Simulation summary

Within DFT-r2SCAN, In2SbAs [I-42d] is found to have a density of 5.582 g/cm³, a mean distance to the nearest neighbour of 2.702 Å, a lattice constant a of 6.339 Å, a lattice constant c of 12.63 Å and a mean distance from the Sb site to its 4 nearest neighbours of 2.826 Å. Ge2Te3 [P-31m] was studied in DFT-HSE06 (remark: doubtful: it includes the strain energy of another functional's geometry), where its energy of formation equals 0.0 eV/atom.